r²SCAN+rVV10 with HSE06 band edges predicts that P-3m1 MgCl2(0001) on F-43m GaAs(110) has a valence offset (film less substrate) of -3.83 eV and a conduction offset (film less substrate) of 1.87 eV. r²SCAN+rVV10 with HSE06 band edges gives a cubic SrSe(100)/cubic SrO(100) junction a valence offset (film less substrate) of 0.734 eV and a conduction offset (film less substrate) of -1.10 eV. r²SCAN+rVV10 with HSE06 band edges predicts that an orthorhombic CuSbS2(001)/hexagonal ZnO(10-10) junction has a valence offset (film less substrate) of 1.66 eV and a conduction offset (film less substrate) of 0.779 eV. r²SCAN+rVV10 with HSE06 band edges predicts that F-43m SiC(110) on P-421m BaSe3(100), fit 2 has a valence offset (film less substrate) of -0.678 eV and a conduction offset (film less substrate) of -0.311 eV. r²SCAN+rVV10 with HSE06 band edges gives P2/c YTaO4(001) on Fd-3m Ca2Ta2O7(100) a valence offset (film less substrate) of -1.18 eV and a conduction offset (film less substrate) of 0.743 eV. r²SCAN+rVV10 with HSE06 band edges predicts that an orthorhombic LaLuO3(100)/cubic GaAs(110) junction has a valence offset (film less substrate) of -2.73 eV and a conduction offset (film less substrate) of 2.52 eV. r²SCAN+rVV10 with HSE06 band edges gives F-43m GaN(110) on Fm-3m Xe(110) a valence offset (film less substrate) of 2.12 eV and a conduction offset (film less substrate) of -1.84 eV. r²SCAN+rVV10 with HSE06 band edges gives P42/mnm TiO2(110) on I41/amd HfSiO4(101), fit 3 a valence offset (film less substrate) of -0.208 eV and a conduction offset (film less substrate) of -4.12 eV. r²SCAN+rVV10 with HSE06 band edges predicts that a tetragonal Pb2ZrTiO6(100) [perovskite (110)]/cubic GeTe(110) junction, coincidence cell 2 has a valence offset (film less substrate) of -2.98 eV. r²SCAN+rVV10 with HSE06 band edges gives I4/mcm BaTe2(101) on P21/c TaON(11-1) a valence offset (film less substrate) of 1.92 eV and a conduction offset (film less substrate) of -0.0820 eV. r²SCAN+rVV10 with HSE06 band edges gives an orthorhombic P2O5(100)/B1 CdO(100) junction a valence offset (film less substrate) of -5.41 eV and a conduction offset (film less substrate) of 1.32 eV. r²SCAN+rVV10 with HSE06 band edges predicts that I-42m Zr3GeO8(101) on P63/mmc MoTe2(0001) has a valence offset (film less substrate) of -2.21 eV and a conduction offset (film less substrate) of 2.30 eV. r²SCAN+rVV10 with HSE06 band edges gives Pnnm OsAs2(010) on R3m InSe(0001) a valence offset (film less substrate) of -0.0986 eV and a conduction offset (film less substrate) of 0.0315 eV. r²SCAN+rVV10 with HSE06 band edges gives a tetragonal HgCdTe2(100) [zincblende (110)]/orthorhombic Bi2S3(100) junction a valence offset (film less substrate) of 1.05 eV and a conduction offset (film less substrate) of -0.139 eV. r²SCAN+rVV10 with HSE06 band edges gives a tetragonal Ba2OTe(001)/triclinic CaGe2O5(10-1) junction a valence offset (film less substrate) of 2.33 eV and a conduction offset (film less substrate) of 0.0772 eV. r²SCAN+rVV10 with HSE06 band edges predicts that a palmierite-type Ba3P2O8(0001)/rhombohedral Bi2Te2S(0001) junction has a valence offset (film less substrate) of -0.304 eV and a conduction offset (film less substrate) of 6.52 eV. r²SCAN+rVV10 with HSE06 band edges predicts that Pna21 MgGeN2(120) on C2/c BiVO4(11-1) has a valence offset (film less substrate) of 0.419 eV and a conduction offset (film less substrate) of 1.45 eV. r²SCAN+rVV10 with HSE06 band edges gives a cubic BaZrO3(100)/cubic GaP(110) junction a valence offset (film less substrate) of -2.06 eV and a conduction offset (film less substrate) of 0.410 eV. r²SCAN+rVV10 with HSE06 band edges predicts that a cubic BaS(100)/tetragonal CdZnTe2(100) [zincblende (110)] junction, coincidence cell 2 has a valence offset (film less substrate) of -1.27 eV and a conduction offset (film less substrate) of 0.264 eV. r²SCAN+rVV10 with HSE06 band edges gives a monoclinic TiS3(10-1)/cubic NaF(100) junction a valence offset (film less substrate) of 3.13 eV and a conduction offset (film less substrate) of -4.62 eV. r²SCAN+rVV10 with HSE06 band edges predicts that a cubic ScNiSb(110)/cubic K2Se(110) junction has a valence offset (film less substrate) of 2.91 eV and a conduction offset (film less substrate) of 0.308 eV. r²SCAN+rVV10 with HSE06 band edges predicts that a cubic MgRh2O4(110)/cubic BaSnO3(110) junction, coincidence cell 2 has a valence offset (film less substrate) of 1.58 eV and a conduction offset (film less substrate) of 2.11 eV. r²SCAN+rVV10 with HSE06 band edges gives an orthorhombic Li2PdO2(011)/tetragonal MgAs4(101) junction a valence offset (film less substrate) of -0.989 eV and a conduction offset (film less substrate) of 0.855 eV. r²SCAN+rVV10 with HSE06 band edges predicts that I-42d AgAlS2(103) on I-42d CuInS2(103) has a valence offset (film less substrate) of -0.932 eV and a conduction offset (film less substrate) of 1.07 eV. r²SCAN+rVV10 with HSE06 band edges predicts that a triclinic Mg2V2O7(001)/t-HfO2(001) junction has a valence offset (film less substrate) of -0.429 eV and a conduction offset (film less substrate) of -2.51 eV. r²SCAN+rVV10 with HSE06 band edges gives F-43m ZnS(110) on Pm-3m Rb3AuO(110) a valence offset (film less substrate) of -0.985 eV and a conduction offset (film less substrate) of 1.45 eV. r²SCAN+rVV10 with HSE06 band edges predicts that a cubic CdF2(111)/hexagonal MoSe2(0001) junction has a valence offset (film less substrate) of -3.76 eV and a conduction offset (film less substrate) of 0.0619 eV. r²SCAN+rVV10 with HSE06 band edges gives F-43m AlP(110) on P21/m Bi2In4S9(001), fit 2 a valence offset (film less substrate) of 0.200 eV and a conduction offset (film less substrate) of 0.161 eV. r²SCAN+rVV10 with HSE06 band edges gives an orthorhombic ZrGeTe4(010)/TiO2(112) (I4_1/amd) junction a valence offset (film less substrate) of 3.26 eV and a conduction offset (film less substrate) of 0.304 eV. r²SCAN+rVV10 with HSE06 band edges predicts that a trigonal MgCl2(0001)/monoclinic Te2O5(001) junction has a valence offset (film less substrate) of -0.735 eV and a conduction offset (film less substrate) of 2.93 eV. r²SCAN+rVV10 with HSE06 band edges gives a trigonal SrMg2Sb2(10-11)/monoclinic CaTiSiO5(100) junction a valence offset (film less substrate) of 4.37 eV and a conduction offset (film less substrate) of 0.929 eV. r²SCAN+rVV10 with HSE06 band edges gives P63mc ZnO(11-20) on I-42d ZnGeP2(100) a valence offset (film less substrate) of -1.58 eV and a conduction offset (film less substrate) of -0.926 eV.